Calculated properties

An O atom (bonded to 2 In and 2 Zn; 2.76 Å from the defect) at an O vacancy holding two H (charge 0; as two H on metals; the missing O was bonded to 1 In and 3 Zn; nearest metals Zn at 1.9 Å, In at 2.0 Å, Zn at 2.1 Å, Zn at 2.9 Å and Zn at 3.1 Å) in reduced-density amorphous InGaZnO4 (ρ = 4.75 g cm⁻³) was studied in DFT (r2SCAN) (remark: not checked against measurements; a learned potential made the glass; with the core hole its sign may differ), where its O 1s binding energy shift in the initial-state approximation, relative to the O mean in the pristine film equals 0.14 eV and its O 1s binding energy shift in the initial-state approximation, relative to the same atom without the defect equals 0.03 eV.